Compound	Case	Functional	Result
body-centered cubic lithium	(001) biaxial strain, ε∥ = -4.5%, ε⊥ = 0	r2SCAN meta-GGA	in-plane ρ0 × λ (⊥ c) 9.068 10⁻¹⁶ Ω m²; c-axis resistivity scaling figure of merit (ρ0λ) 9.123 10⁻¹⁶ Ω m²; E_strained − E_unstrained 7.623 meV/atom; mean in-plane stress σ∥ (positive = tensile) -1.438 GPa
α-titanium	-	DFT-LDA	in-plane ρ0 × λ (⊥ c) 12.27 10⁻¹⁶ Ω m²; c-axis resistivity scaling figure of merit (ρ0λ) 9.719 10⁻¹⁶ Ω m²